Calculated properties

zinc-blende AlP (F-43m), Co on Al's site; r²SCAN with HSE06 band edges (remark: less sure for a partly filled d or f shell; this method missed its lab check); (+1/0) donor level above the valence band: 0.41 eV; (+1/0) donor level below the conduction band: 1.88 eV; (0/-1) acceptor level above the valence band: 0.86 eV; (0/-1) acceptor level below the conduction band: 1.42 eV